DFT-r2SCAN gives the La<sub>3</sub>SrTe<sub>4</sub>(310) surface in Pm-3m a surface energy of 0.58 J/m². r2SCAN+rVV10 predicts that the Ag<sub>3</sub>TaTe<sub>4</sub>(100) surface in P-43m (remark: may be polar) has a surface energy of 0.49 J/m². DFT-r2SCAN predicts that the Bi<sub>2</sub>GeO<sub>5</sub>(311) surface in Cmc2<sub>1</sub> has a surface energy of 0.78 J/m². r2SCAN+rVV10 gives the (100) surface of Y4BiSe3 in Pm-3m a surface energy of 0.57 J/m². r2SCAN+rVV10 predicts that the BrF<sub>4</sub>LiMoO(001) surface in P1 (remark: may be polar) has a surface energy of 0.14 J/m². DFT-r2SCAN predicts that the Lu<sub>2</sub>S<sub>5</sub>Sc<sub>4</sub>Si(10-1) surface in Cm has a surface energy of 0.73 J/m². r2SCAN+rVV10 gives the (110) surface of InGa4S5 in Pnnm a surface energy of 0.47 J/m². DFT-r2SCAN predicts that the Br<sub>5</sub>SiY(10-5) surface in P2<sub>1</sub>/m has a surface energy of 0.02 J/m². r2SCAN+rVV10 predicts that the CoO<sub>24</sub>Sc<sub>3</sub>W<sub>4</sub>Y<sub>4</sub>(110) surface in Cc (ISPIN = 1) (remark: may be polar) has a surface energy of 1.62 J/m². r2SCAN+rVV10 gives the (10-1) surface of Bi2O3 in C2/c a surface energy of 0.36 J/m². r2SCAN+U gives the (331) face of magnesioferrite (Fe<sub>2</sub>MgO<sub>4</sub>) (remark: may be polar) a surface energy of 1.63 J/m². r2SCAN+rVV10 predicts that the AsGa<sub>3</sub>Se<sub>3</sub>(02-21) surface in R3m has a surface energy of 0.68 J/m². DFT-r2SCAN predicts that the pyrochlore Ge<sub>2</sub>In<sub>2</sub>O<sub>7</sub>(111) surface (remark: may be polar) has a surface energy of 1.65 J/m². r2SCAN+rVV10 gives the F<sub>3</sub>N(100) surface in Pnma a surface energy of 0.09 J/m². DFT-r2SCAN predicts that the B<sub>6</sub>O<sub>12</sub>Te(11-23) surface in R-3 has a surface energy of 0.77 J/m². DFT-r2SCAN predicts that the AuBa<sub>2</sub>O<sub>4</sub>(001) surface in I4/mmm has a surface energy of 0.52 J/m². DFT-r2SCAN predicts that the AgAuO<sub>8</sub>Pd<sub>2</sub>Zn<sub>4</sub>(011) surface in Pmmm (remark: may be polar) has a surface energy of 1.07 J/m². DFT-r2SCAN gives the Lu<sub>3</sub>Se<sub>2</sub>Sn(150) surface in Immm a surface energy of 0.70 J/m². r2SCAN+rVV10 predicts that the F<sub>3</sub>NO(31-42) surface in R3m has a surface energy of 0.07 J/m². DFT-r2SCAN gives the As<sub>3</sub>CTi<sub>4</sub>(10-11) surface in P6<sub>3</sub>/mmc a surface energy of 1.33 J/m². r2SCAN+U gives the CaMnO<sub>3</sub>(001) surface in Pnma a surface energy of 1.40 J/m². r2SCAN+rVV10 gives the (13-41) surface of Sr6Nb7O21 in R-3 a surface energy of 1.54 J/m². DFT-r2SCAN gives the Al<sub>2</sub>MgS<sub>4</sub>(121) surface in I-4 (remark: may be polar) a surface energy of 0.77 J/m². r2SCAN+U predicts that the (10-14) surface of WMoO3 in R3c has a surface energy of 1.68 J/m².